First-principles data

baddeleyite-type HfO2, N–N complex (N_O–N_O), at O sites with 3 Hf neighbors (average 2.08 Å) and 3 Hf neighbors (average 2.08 Å), spin moment 1 μB in the +3 charge state and 2 μB in the +2 charge state, with the +3 charge state in a metastable structure by HISS (remark: it has rearranged away from the named sites; the spin is unsure; the host also self-traps holes; such values missed their lab check) → spectral width of the emission at T = 0 K (h⁺ capture, initial q = +2) 0.58 eV